Computed values

Pb2NbTaY2 [No. 115] / HSE06 hybrid DFT / lowest optical phonon frequency at Γ (imaginary shown as negative) 62.93 1/cm
PdNiZr2 [No. 26] / MACE-MPA-0 (machine-learned potential) / formation energy -0.52 eV atom⁻¹